Q: What does HSE give for GaInBa6O10 (I-42m) (+3% biaxial strain in the (001) plane, other dimensions held)?
A: The density of states within about 0.4 eV of the Fermi level is 0.816 states/eV per atom, the energy relative to the unstrained cell is 13.61 meV/atom and the mean in-plane stress, positive in tension is 3.748 GPa.

Task: estimate the DFT-LDA result for InSc5Hf3 (Imm2).
Answer: density of states within about 0.4 eV of the Fermi level 1.456 states/eV per atom

Q: What does rMS-RPBEl give for body-centered cubic elemental tantalum?
A: The density of states within about 0.4 eV of the Fermi level is 1.322 states/eV per atom.

Q: What does r2SCAN+SOC give for ordered NiSn1.25Ge0.75 (P-43m) (+2.4% uniaxial strain along [001], other dimensions held)?
A: The density of states within about 0.4 eV of the Fermi level is 0.358 states/eV per atom, the energy relative to the unstrained cell is 5.239 meV/atom and the uniaxial stress, positive in tension is 3.790 GPa.

Task: estimate the HSE result for RbKN2F (C2/m).
Answer: density of states within about 0.4 eV of the Fermi level 0.338 states/eV per atom and energy of mixing from K2N2F and Rb2N2F in the C2/m structure 5.15 meV/atom

Q: What does HSE give for Ag2Au2SnSb (P4mm)?
A: The density of states within about 0.4 eV of the Fermi level is 0.262 states/eV per atom.

Q: What does BEEF-vdW give for Fe3N2 (I4/mmm) (+1.5% uniaxial strain along [100], other dimensions held) (remark: not the ground state)?
A: The density of states within about 0.4 eV of the Fermi level is 1.103 states/eV per atom, the largest spin moment on one atom is 2.556 μB, the energy relative to the unstrained cell is 1.569 meV/atom and the uniaxial stress, positive in tension is 3.533 GPa.

Q: What does GGA-PBEsol give for Nb8AgPd3 (C2/m)?
A: The density of states within about 0.4 eV of the Fermi level is 0.709 states/eV per atom, the shear modulus (Hill average) is 72.48 GPa, the Young's modulus (Hill average) is 193.4 GPa, the highest zone-centre vibration of the computed cell is 247.1 cm⁻¹, the energy of mixing from Nb2Pd and Nb2Ag in the Fmmm structure is -0.471 meV/atom and the Poisson's ratio (Hill average) is 0.334.

Task: estimate the MS0 result for Ta4Nb2Mo3W3 (I4/mmm).
Answer: density of states within about 0.4 eV of the Fermi level 0.693 states/eV per atom and energy of mixing from Ta2NbMo3 and Ta2NbW3 in the P4/mmm structure -1.407 meV/atom

Q: What does HSE give for ZnCa (Pm-3m)?
A: The density of states within about 0.4 eV of the Fermi level is 0.567 states/eV per atom and the highest zone-centre vibration of the computed cell is 169.6 cm⁻¹.

Task: estimate the LDA (VWN) result for TiNbCo2NiAl (C2/m).
Answer: density of states within about 0.4 eV of the Fermi level 0.961 states/eV per atom

Q: What does vdW-DF3-opt1 give for Ti3HfS3Se5 (Pm)?
A: The density of states within about 0.4 eV of the Fermi level is 0.282 states/eV per atom.